optB88-vdW//rev-vdW-DF2 gives the reaction C2H4* + O* → CH2CH* + OH* on the Rh(211) surface (remark: not checked against measurements) an energy of reaction with all species adsorbed separately of -0.12 eV.

r2SCAN+rVV10 predicts that the reaction Al (second layer) + Si (top layer) → Al (top layer) + Si (second layer) (direct exchange between the top two layers; the two bonded atoms swap places directly, with no adatom or vacancy to help) on clean Si(001)-(2×1) (2.36 nm² supercell) (remark: not checked against measurements) has a reaction energy (ΔE_rxn) of -0.38 eV and a reaction energy to the product at the most stable site found of -0.58 eV.